Computed values

- Hg6ZnS7 (space group I-4m2), at 1 GPa: Stillinger-Weber (force field) atomic volume 24.0 Å³ per atom
- Cd₃Zn₅S₈ (cadmium zinc sulfide) (space group P3m1), uniaxially strained by +3% along [11̄00]: HSEsol calculated VBM–CBM gap 2.17 eV